First-principles data

[r2SCAN meta-GGA] amorphous In-Ga-Zn-O (In:Ga:Zn = 3:2:1), O atom (bonded to 2 In, 1 Ga and 1 Zn at 1.95 to 2.28 Å), no defects, quench #3 (remark: such values missed their lab check; a learned potential made the glass): ¹⁷O quadrupole coupling constant (C_Q) = 1.43 MHz, EFG asymmetry parameter η = 0.34
[HSE06 on r2SCAN geometries] amorphous indium-zinc oxide (1:1 In:Zn), O atom (bonded to 3 In and 1 Zn; 2.99 Å from the defect) at an O vacancy holding two H (charge 0; as two H on metals; the missing O was bonded to 3 In and 1 Zn; nearest metals Zn at 1.9 Å, In at 2.1 Å, In at 2.2 Å, In at 2.8 Å and In at 3.0 Å) (remark: such values missed their lab check; a learned potential made the glass): ¹⁷O quadrupole coupling constant (C_Q) = -1.64 MHz
[HSE06 on r2SCAN geometries] amorphous gallium-zinc oxide (2:1 Ga:Zn), O atom (bonded to 1 Ga and 3 Zn at 1.91 to 2.23 Å), no defects, quench #3 (remark: such values missed their lab check; a learned potential made the glass): ¹⁷O quadrupole coupling constant (C_Q) = 3.18 MHz
[r2SCAN meta-GGA] amorphous indium-zinc oxide (5:1 In:Zn), O atom (bonded to 4 In at 2.19 to 2.34 Å), no defects, quench #4 (remark: such values missed their lab check; a learned potential made the glass): ¹⁷O quadrupole coupling constant (C_Q) = 2.07 MHz, EFG asymmetry parameter η = 0.81